Simulation summary

| compound | case | theory | remark | mean ICOHP of the intact back bonds to N before the modification (lifted surface V bonded to 4 Cl of the added atoms) [eV] | mean ICOHP of the intact back bonds to N after the modification (lifted surface V bonded to 4 Cl of the added atoms) [eV] |
|---|---|---|---|---|---|
| initially bare VN(100) after substitution of 6.0 N per nm², each by 3 Cl | A = 0.67 nm² per surface cell | r²SCAN+rVV10 | a rebuilt layer, which a real surface needn't reach; from a provisional projection; its electronic state is in doubt | -3.39 | -3.26 |